[optB88-vdW//rev-vdW-DF2] the reaction SiH2I2* → SiH2I* + I* on Si-terminated C54-TiSi2(111) precovered with 5.9 I per nm², 1.36 nm² cell (remark: not checked against measurements; the surface itself rearranges; the layer has a lower arrangement that the search missed): ΔE_rxn (species adsorbed separately) = 0.15 eV
[r2SCAN+rVV10] one Co adatom at the A step of Zr(0001), the step with a square microfacet (remark: this method missed its lab check on barriers; functionals disagree on its spin; the slab's magnetism may be an artefact): upper-terrace surface diffusion activation energy, hop mechanism = 0.229 eV, edge-diffusion activation barrier at the lower step edge (hop mechanism) = 0.833 eV, step-down diffusion barrier via the hopping mechanism, relative to the upper-edge site = 0.232 eV, Ehrlich–Schwoebel barrier for hopping (step-descent saddle energy minus terrace saddle energy) = -0.109 eV, push-out barrier for step descent, from the upper edge = 0.232 eV, Ehrlich–Schwöbel barrier via atomic exchange (saddle-point energy at the step minus that on the terrace) = -0.109 eV
[ωB97M-V/SMD//B3LYP-D4] H₂PO₄⁻ attack on the Si-O bond of Si(OH)₂-O in the Si(OH)₂O(SiH₂O)₃ ring, a cluster model of SiO₂, in water, explicit solvation by 3 further H2O, 1 mol dm⁻³ etchant, by an associative mechanism (remark: this method missed its lab check; the change with temperature is unreliable): Gibbs free energy barrier at 80 °C (largest rise from the reactants or any preceding minimum) = 81.0 kJ/mol, log10 of the reaction rate per bond in 1/s from the Eyring equation at 80 °C with 1 M etchant = 0.9, Gibbs free energy barrier at 160 °C (largest rise from the reactants or any preceding minimum) = 99.1 kJ/mol, log10 of the reaction rate per bond in 1/s from the Eyring equation at 160 °C with 1 M etchant = 1.0
[rev-vdW-DF2] bare WC(0001), ending in W, ordered monolayer of the phosphonic acid C10H6F17O3P (R-PO(OH)2 → RPO3H* + ½ H2, R = 1H,1H,2H,2H-perfluorodecyl), 3.42 molecules per nm², 1 per cell (remark: this kind of calculation missed its lab check): SAM thickness (uncoated surface's top atom to molecules' top atom, H atoms excluded) = 15.0 Å
[r2SCAN on HSE06 geometries] alpha-Al₂O₃, Mn-on-Al substitution (Mn_Al), charge 0, spin 2, about C1 symmetry, nucleus: O with 3 Al at 1.83 to 1.96 Å and 1 Mn at 2.08 Å, 2.08 Å from the atom with the most spin: ¹⁷O quadrupolar coupling constant C_Q = 2.15 MHz, spin density integrated over the atom's Voronoi cell = 0.056 electrons
[B3LYP-D4/C-PCM] the first transition state in the aqueous cleavage of the Si-N bond of Si(OH)3-NHSiH3 (a cluster model of silicon nitride) by OH⁻, 1 further explicit water, etchant at 1 mol/L, associative path; at this point: Si-O forms and H transfer: r(Si–N_leaving) = 1.725 Å, magnitude of the imaginary frequency ν‡ = 198 cm-1, length of the partially formed Si-O bond = 2.408 Å, angle between the forming bond and the leaving-group bond = 84 °
[RPBE + transition-state theory with a kT/h prefactor] SiO₂ on Si₀.₇₅Ge₀.₂₅(110) coherently strained to Si, Si dangling bond (backed by three Si, a centre of the Pb family) near the interface, 0.7 Å into the Si0.75Ge0.25 from interface 2, total charge 0, reaction: Si-H + H2O → Si-OH + H2 (remark: one path at one site in one model; the bonds that change differ from those named; the products have a lower arrangement; not checked against measurements): log10 k_−1 (k_−1 in s⁻¹, reverse step, ZPE-corrected) at 125 °C = 1.4, log10 k_−1 (k_−1 in s⁻¹, reverse step, ZPE-corrected) at 400 °C = 6.3
[HSE06] MgZnSe2 (space group P-4m2), P on Zn's site, an ordered alloy: highest stable charge q = 3 e
[r2SCAN+rVV10 on rescaled rev-vdW-DF2 geometries] subsurface interstitial O under the Rh(100) surface, the most weakly bound atom of an adsorbed layer of 5.2 O atoms/nm² (3 per cell), with the others left on the surface, most stable site up to 2.15 Å deep (remark: the same calculation in rev-vdW-DF2 missed its lab check on pure metals): E_rel with respect to O_ads = 1.34 eV
[r2SCAN+rVV10] α-cristobalite SiO2(101) with 4.9 single silanols per nm², band of the rock of CH3 bonded to Si (the highest in wavenumber of 3 such; 3 modes per cell) at the reacting site before the step O-SiMe3* + InMe3 → O-InMe2* + SiMe4 (earlier: SiMe3(NMe2) binds at O-H and loses NMe2 as HNMe2), 1.6 nm² cell: band composition (share of the assigned motion) = 69 %
[ωB97M-V without VV10//ωB97X-D3(BJ)] gaseous NbF5(thf), name: pentafluoro(tetrahydrofuran)niobium: net dipole moment = 6.19 D
[PBEsol on r2SCAN geometries] Mo interstitial in a-Y₂O₃, ground-state site in each structural model, averaged over models (remark: not checked against measurements; a learned potential made the glass; this method may prefer other sites): trap level E_t − E_v (5+/4+) = 1.29 eV, trap level E_t − E_v (4+/3+) = 2.16 eV, trap level E_t − E_v (+/0) = 3.11 eV
[rev-vdW-DF2] the reaction Cu(acac)2* → Cu(CH3C(O)CHC(CH2)O)(acac)* + H* on Al-terminated θ-CuAl2(001) precovered with 5.5 CH3 per nm², 1.83 nm² cell, acac: acetylacetonate (remark: this method missed its lab check on clean surfaces' barriers; the surface itself rearranges; the layer rearranges into a higher form than its reference, and a lower one may exist; any barrier to entering the layer is left out): E_TS − E(gas-phase reactant) = -2.43 eV
[HSE06 on r2SCAN+rVV10 geometries] nonpolar orthorhombic Pbcn polymorph of Hf₀.₅Zr₀.₅O₂ at cation fractions of 6.25% Mg and 12.5% Ta, fully relaxed, single Hf₁₃Zr₁₃Ta₄Mg₂O₆₄ SQS (remark: not checked against measurements): E − E_Pca2_1 = -7.1 meV per formula unit
[HSE06 on r2SCAN geometries] amorphous In-Ga-Zn oxide (In:Ga:Zn = 3:2:1), O atom (bonded to 2 In and 2 Ga; to 1 In and 2 Ga without the defect; 2.37 Å from the defect) at interstitial H (charge -1; as H on metal; nearest metals Ga at 1.7 Å, Ga at 1.9 Å, Ga at 2.8 Å, Ga at 2.9 Å and In at 3.3 Å) (remark: such values missed their lab check; a learned potential made the glass; usually not the lowest form at this charge): ¹⁷O NMR quadrupolar coupling parameter C_Q = -2.81 MHz
[LC-ωPBE] V_O near the interfaces of SiO₂ on the two polar faces of 4H-SiC, 3.5 Å into the amorphous SiO2 from interface 1, the Si face, (0001), of 4H-SiC against SiO2, total charge 0, reaction: Si-Si + a free H atom → Si• + H-Si, or a bridge of H (remark: one path at one site in one model; not checked against measurements): transition-state energy relative to the neutral site plus a free H atom = 0.43 eV
[r2SCAN+rVV10] pristine Ta(110), band of the bend of CH bonded to two C and Ru (the 5th highest in wavenumber of 6 such; 2 modes per cell) at the reacting site after the step RuCp2 → Ru(C5H5)* + C5H5*, 1.2 nm² supercell (remark: the product may have lower forms): band composition (share of the assigned motion) = 75 %
[ωB97M-V//ωB97X-D3(BJ)] gaseous S(NEt2)2, name: bis(diethylamido)sulfur (remark: the ion is at best metastable): S(3p) character of the attached electron's orbital after anion fragmentation = 67 %, N(2p) character of the attached electron's orbital after anion fragmentation = 22 %, root-mean-square radius of the orbital occupied by the excess electron in the dissociated anion = 1.8 Å
[PBEsol ΔSCF on r2SCAN+rVV10 geometries] hydroxylated monoclinic HfO₂(1̄11) surface (2.3 terminal OH/nm², 2.3 bridging OH/nm²), surface O atom (bonded to 3 Hf, and to Hf of the adsorbate; 1.1 Å below the adsorbate-free surface's top heavy atom) beside the adsorbed product of the step O-Hf(C5H5)(NMe2)2* + O → O-Hf(C5H5)(NMe2)(NMeCH2)* + OH (earlier: HfCp(NMe2)3 binds at O-H and loses NMe2 as HNMe2), at a coverage of 0.76/nm² (remark: its lab check passed, but had no case like this; the product may have lower forms): BE(O 1s) relative to E_vac of the surface prior to adsorption (single-line experimental calibration) = 535.23 eV, ΔBE(O 1s) vs. the substrate peak = -0.12 eV
[optB86b-vdW on r2SCAN geometries] ZrSi₂ (space group Cmcm, #63), Zn impurity, rich limits from the elemental reference phases or the onset of spontaneous vacancy formation, neglecting secondary compound phases (remark: the same calculation in r2SCAN missed its lab check): Zr-rich equilibrium activation enthalpy of diffusion via V_Si, with its most stable site as the zero of energy = 1.41 eV, Si-rich equilibrium activation enthalpy of diffusion via V_Si, with its most stable site as the zero of energy = 2.41 eV
[LAK ΔSCF on r2SCAN geometries] amorphous In-Zn oxide (In:Zn = 1:1), nearest metal to an H on metal at an O vacancy holding one H (charge +1) (remark: not checked against measurements; a learned potential made the glass; without the cell's charged background, about 0.2 eV higher per unit of positive charge; some sites include a lasting rearrangement of the glass): mean In 3d core-level binding-energy shift over 7 In sites (relative to the In mean in the defect-free film) = 0.13 eV, lower end of the range of In 3d binding-energy shifts ΔE_b at 7 In sites (zero at the In mean of the film without defects) = -0.12 eV, In 3d core-level shift (CLS) from the mean In 3d BE of the defect-free film, maximum across the 7 sites that are In = 0.65 eV, average In 3d binding energy of the 4 sites bonded to 4 O and 1 H minus the average for In in the defect-free film = 0.28 eV, average In 3d binding energy of the 3 sites bonded to 5 O and 1 H minus the average for In in the defect-free film = -0.08 eV
[rev-vdW-DF2] reaction Ru(Me-amd)2(CO)2* + O* → Ru(Me-amd)2(CO)* + CO2* on Ru(0001) precovered with 7.5 O per nm², 1.59 nm² cell, Me-amd: N,N'-dimethylacetamidinate (remark: the barrier may be far too high, as the path may not begin at the reactant's lowest pose; the barrier may be too low, as DFT didn't follow the whole path; DFT didn't follow the whole path): Ru-C separation at the saddle point for the dissociating bond = 2.55 Å, length of the forming C-O bond in the transition state = 1.23 Å, transition-state imaginary-mode wavenumber with immobile slab atoms, sign dropped = 191 cm-1, transition-state net Bader charge of the adsorbate = -0.61 e, zero-point vibrational energy correction to the forward reaction barrier = 0.00 eV
[r2SCAN] amorphous In-Ga-Zn oxide (In:Ga:Zn = 1:3:6), Zn atom (bonded to 4 O; 3.08 Å from the defect) at interstitial H (charge -1; as H on metal; nearest metals Zn at 1.7 Å, Ga at 1.7 Å, Zn at 2.5 Å, Zn at 2.9 Å and Zn at 3.1 Å) (remark: not checked against measurements; a learned potential made the glass; usually not the lowest form at this charge; without the cell's charged background, about 0.2 eV higher per unit of positive charge; with the core hole its sign may differ): Zn 1s binding energy shift in the initial-state approximation, relative to the Zn mean in the pristine film = -0.40 eV, defect-induced initial-state shift in the Zn 1s binding energy of the same atom = -0.07 eV
[LAK on r2SCAN geometries] amorphous In-Ga-Zn-O (In:Ga:Zn = 4:1:1), In atom (bonded to 4 O; to 5 O without the defect; 3.33 Å from the defect) at interstitial H (charge -1; as a hydroxyl; nearest metals In at 2.5 Å, In at 2.7 Å, In at 2.8 Å, In at 3.2 Å and In at 3.3 Å) (remark: such values missed their lab check, which had only other elements; a learned potential made the glass; metals trap two of the electrons, and in HSE06 such forms are almost never as stable as charge +1; includes a lasting rearrangement of the glass): ¹¹⁵In NQCC (C_Q) = -248 MHz